Calculated properties

Crystal & Space group & Functional & Result \\
\hline
TlAuH2Cl8 & P-1 & r2SCAN+rVV10 & band-gap shift per unit pressure -123 meV/GPa; calculated volume deformation potential of the band gap a$_V$ 1.22 eV; calculated V(∂E$_g$^dir/∂V) 1.27 eV; modulus of hydrostatic compression 10.0 GPa \\
La$_2$Te$_4$SO$_{14}$ & No. 2 & r²SCAN & band-gap shift per unit pressure 19.2 meV/GPa; calculated volume deformation potential of the band gap a$_V$ -0.76 eV; modulus of hydrostatic compression 39.8 GPa \\
C$_9$H$_{21}$ClF$_3$N$_3$Si & No. 161 & r2SCAN+rVV10 & band-gap shift per unit pressure 258 meV/GPa; calculated volume deformation potential of the band gap a$_V$ -3.51 eV; calculated V(∂E$_g$^dir/∂V) -3.51 eV; modulus of hydrostatic compression 13.6 GPa \\
LiTlZn$_2$O$_4$ & No. 121 & r²SCAN & band-gap shift per unit pressure -0.7 meV/GPa; calculated volume deformation potential of the band gap a$_V$ 0.08 eV; calculated V(∂E$_g$^dir/∂V) 0.08 eV; modulus of hydrostatic compression 101 GPa \\
inverse trirutile Cr$_2$WO$_6$ & - & r2SCAN+U & band-gap shift per unit pressure -10.0 meV/GPa; calculated volume deformation potential of the band gap a$_V$ 2.33 eV; calculated V(∂E$_g$^dir/∂V) 2.32 eV; logarithmic volume derivative of the magnetic moment 0.25; modulus of hydrostatic compression 233 GPa \\
C$_8$H$_4$Br$_6$ & No. 15 & r2SCAN+rVV10 & band-gap shift per unit pressure -142 meV/GPa; calculated volume deformation potential of the band gap a$_V$ 1.70 eV; calculated V(∂E$_g$^dir/∂V) 1.61 eV; modulus of hydrostatic compression 12.0 GPa \\
Bi$_2$GeTe$_4$ & No. 166 & r2SCAN+rVV10 & band-gap shift per unit pressure -148 meV/GPa; calculated volume deformation potential of the band gap a$_V$ 4.66 eV; calculated V(∂E$_g$^dir/∂V) 4.73 eV; modulus of hydrostatic compression 31.4 GPa \\
Na$_2$Mn(NH$_2$)$_4$ & No. 14 & r²SCAN & band-gap shift per unit pressure 113 meV/GPa; calculated volume deformation potential of the band gap a$_V$ -2.24 eV; calculated V(∂E$_g$^dir/∂V) -2.24 eV; logarithmic volume derivative of the magnetic moment 0.03; modulus of hydrostatic compression 19.9 GPa \\
Sr4SiP4 & P42/nmc & r2SCAN+rVV10 & band-gap shift per unit pressure -27.9 meV/GPa; calculated volume deformation potential of the band gap a$_V$ 1.48 eV; calculated V(∂E$_g$^dir/∂V) 1.42 eV; modulus of hydrostatic compression 53.2 GPa \\
CsTlF3 & Fm-3m & r²SCAN & band-gap shift per unit pressure -132 meV/GPa; calculated volume deformation potential of the band gap a$_V$ 4.80 eV; calculated V(∂E$_g$^dir/∂V) 4.54 eV; modulus of hydrostatic compression 36.2 GPa \\
FeP$_2$TeO$_8$ & No. 2 & r2SCAN+U & band-gap shift per unit pressure 278 meV/GPa; calculated volume deformation potential of the band gap a$_V$ -3.99 eV; calculated V(∂E$_g$^dir/∂V) -3.97 eV; logarithmic volume derivative of the magnetic moment 0.01; modulus of hydrostatic compression 14.4 GPa \\
CrGeSe$_3$ & No. 148 & r2SCAN+rVV10 & band-gap shift per unit pressure -45.1 meV/GPa; calculated volume deformation potential of the band gap a$_V$ 1.35 eV; calculated V(∂E$_g$^dir/∂V) 0.84 eV; logarithmic volume derivative of the magnetic moment 0.19; modulus of hydrostatic compression 29.9 GPa \\